First-principles data

Compound, Space group, Case, Theory, CBM depth below vacuum [eV]
(010) Ga6PAs5 surface, "Cm, monoclinic", thickness t = 6.1 Å, LDA, 4.83